Simulation summary

PBEsol run on Y2BiO2 in I4/mmm, In-on-Bi substitution (In_Bi), 20% In finished: density of states within about 0.4 eV of the Fermi level = 0.233 states/eV per atom
r2SCAN+rVV10 run on MnPt3Cu in Cmcm (remark: not the ground state) finished: density of states within about 0.2 eV of the Fermi level = 0.708 states/eV per atom, spin polarisation near the Fermi level = 16.69 %, largest spin moment on one atom = 4.042 μB
r2SCAN run on SrMg2Pd in Cmcm, neutral missing Mg atom (v_Mg), 32-atom cell finished: density of states within about 0.4 eV of the Fermi level = 0.520 states/eV per atom
HSE06 run on Y2IrSi2 in C2/m finished: density of states within about 0.4 eV of the Fermi level = 0.465 states/eV per atom
PBEsol run on FeCu4Se3S in Cm finished: net magnetic moment = 0.44 μB/atom
r2SCAN run on LaPtGa2 (100) surface in Cmcm, 8.7 Å film finished: surface energy = 1.23 J/m2
HSE03 run on MgV2O2F8, neutral missing vanadium atom (Va_V) in a sheet, 26-atom cell finished: calculated widest gap near the Fermi level = 2.189 eV, calculated gap between filled and empty levels = 1.075 eV, net spin moment of the cell = 1 μB, largest spin moment on one atom = 0.636 μB
LDA run on Sr3HfGe2O9 in P-3m1, Se substituting for O (next to 1 Ge and 1 Hf), 1 in 27 (remark: doubtful: it includes the strain energy of another functional's geometry) finished: substitution energy = 6.68 eV